We ran HSE06 ΔSCF on r²SCAN+rVV10 geometries on a Si atom (in ClSi; bonded to Cl, and to 3 Si of the surface) of reacted SiCl2 (split into ClSi (on Si) and Cl (on Si)) on bare Si(100), with buckled dimers (p(2×2)) (coverage 0.85 per nm²) (remark: its lab check passed, but had no case like this; other products may be lower) and found that its EB(Si 2p3/2) (adsorbate-free surface E_vac = 0, calibrated to one experimental line) is 105.70 eV and its Si 2p3/2 core-level shift with respect to the substrate line is 1.40 eV.